Simulation summary

missing O atom near the interface of a GeO2 film on Ge(111), 0.6 Å deep in the a-GeO2 layer measured from interface 1, bonded to 2 Ge / hybrid DFT (HSE06) (remark: one site in one model; one charge is only metastable; not converged with the cell's size; this method missed its lab check) / Et − Ev (+2/0), a-GeO2: 2.49 eV / depth of the (+2/0) defect level below the conduction band edge of amorphous GeO2: 2.69 eV